## baddeleyite-type HfO2, Ca_Hf-F_O
HSE06 results
complex binding energy (isolated defects minus complex) for EF at midgap: 1.02 eV
complex binding energy (isolated defects minus complex) for EF at the CBM: 0.82 eV

## monoclinic ZrO2 (P21/c), Ca on Zr's site next to La on Zr's site
PBE0 results
complex binding energy (isolated defects minus complex) for Ca_Zr (q = -2) + La_Zr (q = -1) ⇌ (Ca_Zr-La_Zr) (q = -3): -0.23 eV